Simulation summary

When NaCdZn2F7 (Imma, No. 74) is calculated with DFT (r2SCAN), the energy separation between the two highest valence bands is 0.17 eV.
We ran r2SCAN+U on Rb3CoF6 (C2/m, No. 12) and found that its cobalt electric field gradient (Vzz) is 23.7 ×10²¹ V/m², its asymmetry parameter of the electric field gradient at Co is 0.13, its size of the Co NMR quadrupolar coupling CQ is 241 MHz and its highest NQR transition frequency for Co is 51.6 MHz.
We ran DFT (r2SCAN) on Rh3AgZn4 (P4/mmm, No. 123) and found that its unscreened plasma energy of the conduction electrons is 5.37 eV, its unscreened plasma energy (minimum over polarisation directions) is 4.41 eV, its plasmonic quality factor −ε1/ε2 at 633 nm is 0.19, its total solar absorptance of an opaque surface is 38 %, its T_vis of a 10 nm film is 27 % and its hyperbolic bandwidth is 0.00 eV.
We ran r2SCAN+rVV10 on C10H18O7 (P21, No. 4) and found that its average C Bader charge is 0.56 e, its average H Bader charge is 0.15 e and its average O Bader charge is -1.17 e.